Calculated properties

formula	symmetry	method	remark	conduction-band effective mass [m_0]
CsI4In2Tl	P2/m	mTASK	doubtful	0.42
Br2Cs2I4Th	C2/m	DFT-PBEsol	-	1.37
RbTlSe	R3m	DFT-HSE06	-	0.49
Br6In2Se	I4/m	DFT (LDA)	-	0.48
AuGaTi	F-43m	MS2	-	0.64
RbMgBi	P4/nmm	DFT-r2SCAN	-	0.10
CdSe4TeZn4	Imm2	DFT-r2SCAN	-	0.11
BiO10TaV2	Amm2	LDA+U	-	1.59